Computed values

3R-NbS2 (R3m, no. 160), (0001)-plane biaxial strain: +1% by r2SCAN meta-GGA => density of electronic states g(E) within roughly 0.2 eV on either side of the Fermi level 0.968 states/eV per atom, average electron speed at the Fermi level 2.077 10⁵ m/s
hexagonal HfTe2 (P6_3mc, no. 186), pressurized to 1.5 GPa by HSE06+D3(BJ) => density of electronic states g(E) within roughly 0.2 eV on either side of the Fermi level 0.224 states/eV per atom
triclinic BaAgI5Br (P1, no. 1) by HSE06 hybrid DFT (remark: doubtful: the average over energy may be far from the value at the Fermi level itself, and can even change the other way) => density of electronic states g(E) within roughly 0.2 eV on either side of the Fermi level 0.403 states/eV per atom
Cd2SeTe (P4/nmm) by r2SCAN meta-GGA => density of electronic states g(E) within roughly 0.2 eV on either side of the Fermi level 0.210 states/eV per atom
hexagonal CdYAl (P6_3/mmc, no. 194) by WC => density of electronic states g(E) within roughly 0.2 eV on either side of the Fermi level 0.682 states/eV per atom
NiZnGe (Imma) by SOGGA => density of electronic states g(E) within roughly 0.2 eV on either side of the Fermi level 0.526 states/eV per atom
tetragonal HfCo2Ag (P4/mmm, no. 123), lattice fixed to that of HfCo2Cu by r2SCAN meta-GGA => density of electronic states g(E) within roughly 0.2 eV on either side of the Fermi level 0.352 states/eV per atom, average electron speed at the Fermi level 3.435 10⁵ m/s, spin polarisation in the vicinity of the Fermi level -86.38 %, largest atomic spin magnetic moment 0.699 μ_B
bcc Mo, uniaxial strain ∥ [001]: -1.5% by HSE06 hybrid DFT => density of electronic states g(E) within roughly 0.2 eV on either side of the Fermi level 0.445 states/eV per atom, average electron speed at the Fermi level 9.719 10⁵ m/s
orthorhombic Sn2Si2CGe3 (Amm2, no. 38), uniaxial strain ∥ [001]: -1.5% by DFT (PBEsol) (remark: doubtful: the k-mesh, or the interpolation on it, may be too coarse) => density of electronic states g(E) within roughly 0.2 eV on either side of the Fermi level 0.158 states/eV per atom
rhombohedral Si2GeSn (R3m, no. 160), pressurized to 4 GPa by DFT (PBEsol) => density of electronic states g(E) within roughly 0.2 eV on either side of the Fermi level 0.103 states/eV per atom
tetragonal RhSn2 (I4/mcm, no. 140) by r²SCAN+D3(BJ) => density of electronic states g(E) within roughly 0.2 eV on either side of the Fermi level 0.369 states/eV per atom
tetragonal IrNiPb4 (P4/mmm, no. 123) by AM05 => density of electronic states g(E) within roughly 0.2 eV on either side of the Fermi level 0.461 states/eV per atom
trigonal NbWS3Se (P3m1, no. 156) by rVV10 => density of electronic states g(E) within roughly 0.2 eV on either side of the Fermi level 0.496 states/eV per atom, isotropic shear modulus μ (Hill approximation) 28.73 GPa, Young's modulus (Voigt–Reuss–Hill average) 73.30 GPa, elastic stiffness coefficient c11 180.3 GPa, elastic stiffness coefficient c12 54.42 GPa, elastic stiffness coefficient c13 12.25 GPa
monoclinic Rh3Ni2 (C2/m, no. 12) by DFT (PBEsol) => density of electronic states g(E) within roughly 0.2 eV on either side of the Fermi level 1.594 states/eV per atom, isotropic shear modulus μ (Hill approximation) 129.3 GPa, Young's modulus (Voigt–Reuss–Hill average) 334.6 GPa, Poisson's ratio νH in the Hill approximation 0.294, polycrystalline longitudinal elastic wave velocity vl 6.210 km/s, polycrystalline shear wave velocity 3.357 km/s
tetragonal BaGa4Si3 (P4/mmm, no. 123) by vdW-DF-C09 => density of electronic states g(E) within roughly 0.2 eV on either side of the Fermi level 0.312 states/eV per atom
trigonal RuIr2Ag (P3m1, no. 156) by PBEsol+SOC => density of electronic states g(E) within roughly 0.2 eV on either side of the Fermi level 1.161 states/eV per atom
cubic PdSi2 (Fm-3m, no. 225), lattice fixed to that of NiSi2 by HSE06 hybrid DFT => density of electronic states g(E) within roughly 0.2 eV on either side of the Fermi level 0.216 states/eV per atom, average electron speed at the Fermi level 7.399 10⁵ m/s
tetragonal W5MoSi2 (P-4m2, no. 115), lattice fixed to that of V5MoSi2 by optB86b-vdW => density of electronic states g(E) within roughly 0.2 eV on either side of the Fermi level 0.379 states/eV per atom
tetragonal TaWRu6 (P4/mmm, no. 123) by HSE06 hybrid DFT => density of electronic states g(E) within roughly 0.2 eV on either side of the Fermi level 0.806 states/eV per atom
tetragonal NiAu2Zn (P4/mmm, no. 123) by HSE06 hybrid DFT => density of electronic states g(E) within roughly 0.2 eV on either side of the Fermi level 0.173 states/eV per atom, average electron speed at the Fermi level 8.114 10⁵ m/s, isotropic shear modulus μ (Hill approximation) 50.15 GPa, Young's modulus (Voigt–Reuss–Hill average) 135.4 GPa, elastic stiffness coefficient c11 206.6 GPa, elastic stiffness coefficient c12 121.8 GPa
orthorhombic NbMo (Cmmm, no. 65) by r2SCAN meta-GGA => density of electronic states g(E) within roughly 0.2 eV on either side of the Fermi level 0.609 states/eV per atom, average electron speed at the Fermi level 7.690 10⁵ m/s, intraband plasma frequency ωp (isotropic average) 8.180 eV, product of resistivity and electron mean free path, averaged over directions 6.536 10⁻¹⁶ Ω m²
tetragonal TaAg (P4/mmm, no. 123) by rMS-RPBEl => density of electronic states g(E) within roughly 0.2 eV on either side of the Fermi level 0.862 states/eV per atom, average electron speed at the Fermi level 5.672 10⁵ m/s
trigonal TaWSe3Te (P3m1, no. 156) by HISS => density of electronic states g(E) within roughly 0.2 eV on either side of the Fermi level 0.376 states/eV per atom
cubic TaHfWMo (F-43m, no. 216) by mBEEF => density of electronic states g(E) within roughly 0.2 eV on either side of the Fermi level 1.081 states/eV per atom, average electron speed at the Fermi level 5.809 10⁵ m/s
tetragonal GeHf2SiSb2 (P-4m2, no. 115) by DFT (PBEsol) => density of electronic states g(E) within roughly 0.2 eV on either side of the Fermi level 0.329 states/eV per atom, isotropic shear modulus μ (Hill approximation) 87.48 GPa, Young's modulus (Voigt–Reuss–Hill average) 209.7 GPa, elastic stiffness coefficient c11 198.7 GPa, elastic stiffness coefficient c12 74.34 GPa, elastic stiffness coefficient c13 66.67 GPa
tetragonal Hf2Sn (I4/mmm, no. 139) by N12 => density of electronic states g(E) within roughly 0.2 eV on either side of the Fermi level 0.495 states/eV per atom, average electron speed at the Fermi level 3.348 10⁵ m/s, intraband plasma frequency ωp (isotropic average) 2.773 eV, in-plane Drude plasma frequency 2.325 eV, Drude plasma energy ħω_p along the c axis 3.501 eV, product of resistivity and electron mean free path, averaged over directions 27.74 10⁻¹⁶ Ω m²
monoclinic Nb2Ti2CN3 (Pm, no. 6), lattice fixed to that of Nb2W2CN3 by r²SCAN+D3(BJ)-ATM => density of electronic states g(E) within roughly 0.2 eV on either side of the Fermi level 0.398 states/eV per atom, spin polarisation in the vicinity of the Fermi level 28.45 %, largest atomic spin magnetic moment 0.515 μ_B
rhombohedral Sc2Sb2S3Te3 (R-3m, no. 166) by r²SCAN+D3(BJ) => density of electronic states g(E) within roughly 0.2 eV on either side of the Fermi level 0.407 states/eV per atom
TaRh (Pmma) by r2SCAN meta-GGA => density of electronic states g(E) within roughly 0.2 eV on either side of the Fermi level 0.827 states/eV per atom, average electron speed at the Fermi level 4.539 10⁵ m/s
Fe6SnGe (P4/mmm) by DFT-LDA => density of electronic states g(E) within roughly 0.2 eV on either side of the Fermi level 1.057 states/eV per atom, spin polarisation in the vicinity of the Fermi level -60.54 %, largest atomic spin magnetic moment 2.151 μ_B
trigonal SrRuIrSe6 (P312, no. 149) by r2SCAN meta-GGA => density of electronic states g(E) within roughly 0.2 eV on either side of the Fermi level 0.526 states/eV per atom, isotropic shear modulus μ (Hill approximation) 24.96 GPa, Young's modulus (Voigt–Reuss–Hill average) 66.56 GPa, elastic stiffness coefficient c11 134.2 GPa, elastic stiffness coefficient c12 78.04 GPa, elastic stiffness coefficient c13 53.95 GPa
B2 MnPd, (110)-plane biaxial strain: -2% by PBEsol+SOC (remark: not the ground state) => density of electronic states g(E) within roughly 0.2 eV on either side of the Fermi level 0.557 states/eV per atom, largest atomic spin magnetic moment 3.899 μ_B, largest absolute orbital contribution to an atom's magnetic moment 0.027 μ_B [observed: unstrained MnPd (CuAuI type, P4/mmm): ordered moment 4.4 μB (for Mn, 298 K, neutron diffraction)]